Calculated properties

Task: estimate the rev-vdW-DF2 result for trigonal ZrSnS<sub>3</sub>Se (space group No. 156).
Answer: average electron effective mass 0.55 m0

Task: estimate the DFT (PBEsol) result for trigonal ordered Mg<sub>0.5</sub>Cd<sub>0.5</sub>Ca<sub>4</sub>Se<sub>5</sub> (space group No. 156).
Answer: average electron effective mass 0.40 m0

Q: What does DFT (PBEsol) give for PbSb2O6-type SrSb2O6 (space group P-31m)?
A: The average electron effective mass is 0.40 m0.

Task: estimate the vdW-DF result for monoclinic GeSi<sub>2</sub>N<sub>4</sub> (space group No. 11) (+2% biaxial strain in the (001) plane).
Answer: average electron effective mass 0.49 m0

Task: estimate the WC result for monoclinic LaTaO<sub>4</sub> (space group No. 13) (+1% uniaxial strain along [001], other dimensions held).
Answer: average electron effective mass 1.60 m0

Q: What does DFT (PBEsol) give for monoclinic ordered CsCl<sub>0.5</sub>Br<sub>0.5</sub> (space group No. 12) (+1.6% biaxial strain in the (001) plane)?
A: The average electron effective mass is 0.39 m0.

Task: estimate the DFT (r2SCAN) result for orthorhombic Zr<sub>2</sub>TiSiO<sub>8</sub> (space group No. 65) (-3% uniaxial strain along [100], other dimensions held) (remark: doubtful).
Answer: average electron effective mass 1.78 m0

Task: estimate the DFT (PBE) result for orthorhombic ordered Sn<sub>0.25</sub>Ge<sub>0.5</sub>Si<sub>0.25</sub>O<sub>2</sub> (space group No. 47).
Answer: average electron effective mass 0.23 m0